Simulation summary

adsorbate-free rutile-type TiO<sub>2</sub>(110), ordered monolayer of the carboxylic acid C12H25NO2 (R-COOH → RCOO* + H*, R = 11-aminoundecyl, H* on a surface anion), grafting density 2.61 molecules/nm², 1 per simulation cell by rev-vdW-DF2 (remark: this kind of calculation missed its lab check; sensitive to the slab's thickness; such tilts were far too large) -> chain tilt angle from the surface normal 65 °